Calculations on the Hf-Au-Zn compound HfAu4Zn3 (P4/mmm) with HSE06 yield an electronic DOS in a window of about ±0.2 eV centered on the Fermi energy of 0.336 states/eV per atom. With LAK, we obtain for Ni2MoWGe4Si4 (C222) a calculated bandgap energy of 0.0 eV.